First-principles data

aqueous [Co(C7H6N2)(OH)(H2O)3]⁺, trigonal bipyramidal, quartet, ligand bound by 1 ring N, protonated at ring N; ligand, in any protonation state: benzimidazole / ωB97M-V/SMD//B3LYP-D4 with no outer waters / Wiberg bond order from Co to the ligand's ring N: 0.25 / Wiberg bond order from Co to hydroxide: 0.40 / lowest Wiberg bond order from Co to water: 0.11 / highest Wiberg bond order from Co to water: 0.17